{"formula": "rhodium", "sg": "Fm-3m", "case": "Mo on Rh's site at the 1/2⟨110⟩ 60° dislocation, 1/2⟨110⟩(111) slip system, dislocation line along ⟨110⟩, one defect every 8.0 Å along the dislocation", "xc": "PBEsol", "nearest-neighbor distance of Mo at the dislocation core [Å]": 2.6, "net charge of Mo at the dislocation core from Löwdin population analysis [e]": 0.28, "lowest-energy site to core center distance [Å]": 3.7, "excess Voronoi cell volume at its preferred segregation site in the solute-free core [%]": 3.4}
{"formula": "interstitial Mo atom in amorphous hydrogenated silicon nitride, a-SiN:H, containing 20 at.% H", "case": "total cell charge 0, mean over cells of the lowest-energy site", "xc": "r²SCAN", "remark": "this method missed its lab check; the glass is a bond-switching model", "dNN of Mo [Å]": 1.72}